Computed values

Within r²SCAN+rVV10, an F atom (bonded to C; one of 2 alike) of intact adsorbed CF2 on bare Rh(111) slab (areal coverage of 1.01 per square nanometer) is found to have a bond length F-C of 1.36 Å and a height above the adsorbate-free surface's top heavy atom of 2.5 Å.

An In atom (neighbours O at 2.03, 2.07, 2.11, 2.23 and 2.40 Å; nearest metal Ga at 3.02 Å) in InGaZnO4 in a low-density amorphous state at 4.75 g/cm³ (no defects, quench #1) was studied in LAK ΔSCF on r²SCAN geometries (remark: not checked against measurements; a learned potential made the glass), where its core-level In 3d binding-energy shift (relative to its element's mean in the defect-free film) equals 0.00 eV.